First-principles data

HgZn2Te3 in Imm2, no. 44 by vdW-DF3-opt2 -> mean atomic volume 30.8 A^3/atom
Pt3Pd3S11Cl in C2/m, middle pair by mBEEF (remark: doubtful: it includes the strain energy of another functional's geometry) -> pair interaction energy E_int (negative values indicate attraction) 0.497 eV
NaBiZr2O6 in R3, Pb substituting for Bi, 1 in 4 by DFT (PBEsol) -> substitutional energy 1.29 eV
PtPd8Sn2, (001) thin film, slab thickness of about 12 Å, indexed in the ordered cell, Pd atoms nearest the surface replaced with Cu by DFT (PBEsol) (remark: doubtful) -> DOS near EF (about ±0.2 eV) 0.618 states/eV per atom
Pd3Ni5Ge4 in Pm, no. 6, Cu dopant on a Pd site (site 1 of 3), 1 of 6 replaced by r2SCAN+SOC (remark: doubtful: it includes the strain energy of another functional's geometry) -> substitutional energy 0.79 eV
In5AlN5As in P1, no. 1, Cd dopant on an In site (site 3 of 5), 1 of 10 replaced by PBEsol+D3(BJ) -> DOS near EF (about ±0.4 eV) 0.069 states/eV per atom
TaMoSe4 in Pmma by r2SCAN+rVV10+SOC (remark: doubtful: it includes the strain energy of another functional's geometry) -> E_form -0.83 eV/atom
MgY2Au, (110) thin film, with a thickness of about 8 Å by DFT (PBEsol) -> DOS near EF (about ±0.2 eV) 1.086 states/eV per atom
Pd8AuSn2 (1 0 0) surface in C2/m, no. 12, slab thickness = 13.3 Å by DFT (LDA) (remark: doubtful: it includes the strain energy of another functional's geometry) -> specific surface energy 1.73 J/m2
CaSb in P63/mmc, neutral Sb vacancy, 32-atom cell, Sb-rich by DFT (PBEsol) (remark: doubtful) -> formation energy E_f 0.79 eV
TaIrSi (0 0 1) surface in Pnma, no. 62, slab thickness = 14.5 Å by DFT (LDA) (remark: doubtful: it includes the strain energy of another functional's geometry) -> specific surface energy 3.28 J/m2
SrAg5In (1 0 0) surface in I-4m2, no. 119, slab thickness = 10.8 Å by vdW-DF-C09 (remark: doubtful: it includes the strain energy of another functional's geometry) -> specific surface energy 1.19 J/m2